When the (0001) surface plane of Ca₄Zn₂Al (R3̄m) (8.4 Å film) is calculated with DFT-PBEsol, the surface energy is 0.5 J/m².

When the (110) surface plane of RuIr₄ (I4/m) (12.8 Å film) is calculated with optB88-vdW (remark: doubtful: it includes the strain energy of another functional's geometry), the surface energy is 3.5 J/m².

When the (010) surface plane of HfZr₂Ti₂N₅ (Immm) (8.9 Å film) is calculated with WC (remark: doubtful: it includes the strain energy of another functional's geometry), the surface energy is 1.6 J/m².

When the (010) surface plane of MgPdGa (Pnma) (4.2 Å film) is calculated with DFT-PBEsol, the surface energy is 1.2 J/m².

When the (111) surface plane of Pu₃Ga (Pm3̄m) (7.7 Å film) is calculated with DFT-PBEsol (remark: not the ground state), the surface energy is 1.3 J/m².

We ran DFT-PBEsol on the (010) surface of SrHN (Pnma) (9.7 Å film) and found that its surface energy is 0.8 J/m².

We ran PET-MAD-S 1.6 (machine-learned potential) on the (001) surface of BaIn (Cmcm) (8.2 Å film) and found that its surface energy is 0.5 J/m².

We ran DFT-PBEsol on the (110) surface of Ba2CdAsBi (Cmc21) (4.6 Å film) and found that its surface energy is 0.5 J/m².

When the (001) surface plane of lead sesquioxide (P2₁/c) (3.6 Å film) is calculated with MACE-MPA-0 (machine-learned potential), the surface energy is 0.5 J/m².

When the (010) surface plane of MgHgSe₂ (Cm) (10.7 Å film) is calculated with PET-MAD-S 1.6 (machine-learned potential), the surface energy is 0.4 J/m².

We ran MACE-MPA-0 (machine-learned potential) on the (110) surface of Zr4PtCu (P4/mmm) (9.3 Å film) and found that its surface energy is 1.6 J/m².

We ran PET-OMat-S (machine-learned potential) on the (001) surface of Sr5Sn2 (C2/c) (4.2 Å film) and found that its surface energy is 0.4 J/m².

When the (101̄0) surface plane of Y₂RuFe₃ (P6₃/mmc) (4.4 Å film) is calculated with DFT (r2SCAN), the surface energy is 1.3 J/m².

We ran DFT-PBEsol on the (101) surface plane of V₃Mo₂Rh (P4/mmm) (11.5 Å film) and found that its surface energy is 3.1 J/m².

When the (112̄0) surface plane of calcium nitride chloride (P6₃/mmc) (9.0 Å film) is calculated with MACE-MPA-0 (machine-learned potential), the surface energy is 0.9 J/m².

We ran hybrid DFT (HSE06) on the (0001) surface plane of Ca₃Sn (P6₃/mmc) (5.6 Å film) (remark: doubtful: it includes the strain energy of another functional's geometry) and found that its surface energy is 0.7 J/m².